Simulation summary

A loss peak (mostly the O-H stretch of weakly hydrogen-bonded OH bonded to Si; the lower in wavenumber of 2 such) in the infrared difference spectrum (after less before, reacting groups only, field normal to the surface, 20 cm-1 line width) of the step O-H* + Si(nPr)(OMe)3 → O-Si(nPr)(OMe)2* + MeOH on α-cristobalite SiO2(101) with a single-silanol density of 4.9 nm⁻² (1.6 nm² cell) was studied in r2SCAN+rVV10 (remark: not checked against measurements; the product may have lower forms), where its infrared intensity lost (per cell, as that of one line of the same height) equals 54 km/mol.
Within r2SCAN+rVV10, a loss peak (mostly the O-H stretch of OH bonded to Ga) in the infrared difference spectrum (after less before, reacting groups only, field normal to the surface, 20 cm-1 line width) of the step O-Si(SiCl3)Cl2* + H2O → O-Si(SiCl3)Cl(OH)* + HCl (earlier: Si2Cl6 binds at O-H and loses Cl as HCl; SiCl3 = trichlorosilyl) on amorphous InGaZnO4 surface model (OH coverage = 6.9 nm⁻²) (1.2 nm² cell) (remark: not checked against measurements; one small patch, and a learned potential made the glass; the product may have lower forms) is found to have an infrared intensity lost (per cell, as that of one line of the same height) of 1.8 km/mol.
Within r2SCAN+rVV10, a loss peak (mostly the O-H stretch of weakly hydrogen-bonded OH bonded to two Hf; the lower in wavenumber of 2 such) in the infrared difference spectrum (after less before, reacting groups only, field normal to the surface, 20 cm-1 line width) of the step O-HfCl3* + H2O → O-HfCl2(OH)* + HCl (earlier: HfCl4 binds at O-H and loses Cl as HCl) on amorphous HfO2 surface model (OH coverage = 6.7 nm⁻²) (1.2 nm² cell) (remark: not checked against measurements; one small patch, and a learned potential made the glass; the product may have lower forms) is found to have an infrared intensity lost (per cell, as that of one line of the same height) of 79 km/mol.
Within r2SCAN+rVV10, a loss peak (mostly the antisymmetric N-H stretch of weakly hydrogen-bonded NH2 bonded to Si) in the infrared difference spectrum (after less before, reacting groups only, field normal to the surface, 20 cm-1 line width) of the step N-H* + SiMe3(NMe2) → N-SiMe3* + HNMe2 on amorphous Si3N4 with 4.3 NH2 and 4.3 NH per nm² (1.2 nm² cell) (remark: not checked against measurements; one small patch, and a learned potential made the glass; the product may have lower forms) is found to have an infrared intensity lost (per cell, as that of one line of the same height) of 2.4 km/mol.
Within r2SCAN+rVV10, a loss peak (mostly the symmetric C-H stretch of CH3 bonded to Ir) in the infrared difference spectrum (after less before, reacting groups only, field normal to the surface, 20 cm-1 line width) of the step Me* + H* → CH4 (earlier: CH4 dissociates at a bond to H) on pristine Ir(111) (1.0 nm² cell) (remark: not checked against measurements; the product may have lower forms) is found to have an infrared intensity lost (per cell, as that of one line of the same height) of 4.3 km/mol.
Within r2SCAN+rVV10, a loss peak (mostly the scissor of NH2 bonded to Hf) in the infrared difference spectrum (after less before, reacting groups only, field normal to the surface, 20 cm-1 line width) of the step N-H* + N-Hf(NH2)3* → (N)2Hf(NH2)2* + NH3 (earlier: HfCl4 binds at N-H and loses Cl as HCl, then NH3 replaces the grafted group's Cl with NH2, releasing HCl (three times)) on NH2/H-terminated AlN(10-10) (one NH2 on each surface Al, one H on each surface N) (0.9 nm² cell) (remark: not checked against measurements; the product may have lower forms) is found to have an infrared intensity lost (per cell, as that of one line of the same height) of 32 km/mol.